According to r2SCAN+rVV10//rev-vdW-DF2, an adlayer of Al(CH3) on Al-terminated Ni2Al3(10-11) (1.21 nm² cell) (remark: not checked against measurements) has an E_form per adsorbate (mean, 0.8 nm⁻², reference states Al(s), CH4(g), H2(g)) of -0.01 eV, an E_form per adsorbate (mean, 4.1 nm⁻², reference states Al(s), CH4(g), H2(g)) of 0.01 eV, an E_form per adsorbate (mean, 5.8 nm⁻², reference states Al(s), CH4(g), H2(g)) of -0.05 eV, an E_form per adsorbate (mean, 8.3 nm⁻², reference states Al(s), CH4(g), H2(g)) of 0.01 eV, an E_form per adsorbate (mean, 9.1 nm⁻², reference states Al(s), CH4(g), H2(g)) of 0.18 eV and an E_form per adsorbate (mean, 9.9 nm⁻², reference states Al(s), CH4(g), H2(g)) of 0.32 eV.

According to r2SCAN+rVV10//rev-vdW-DF2, surface-bound acetylacetonato ligands on Al-terminated NiAl (100) (1.49 nm² cell, acac: acetylacetonate) (remark: not checked against measurements; at best metastable in rev-vdW-DF2; a forced packing, past saturation) has a coverage-dependent average formation energy per adsorbate, θ = 4.7 nm⁻², relative to CH4, H2O and H2 in the gas phase of 4.07 eV.

According to optB88-vdW//rev-vdW-DF2, an adlayer of atomic Si on Ir(100) (1.19 nm² cell) has an E_form per adsorbate (mean, 0.8 nm⁻², reference states SiH4(g), H2(g)) of -2.31 eV, an E_form per adsorbate (mean, 2.5 nm⁻², reference states SiH4(g), H2(g)) of -2.33 eV, an E_form per adsorbate (mean, 5.0 nm⁻², reference states SiH4(g), H2(g)) of -2.22 eV, an E_form per adsorbate (mean, 6.7 nm⁻², reference states SiH4(g), H2(g)) of -2.15 eV, an E_form per adsorbate (mean, 10.1 nm⁻², reference states SiH4(g), H2(g)) of -1.48 eV and an E_form per adsorbate (mean, 16.8 nm⁻², reference states SiH4(g), H2(g)) of -0.88 eV.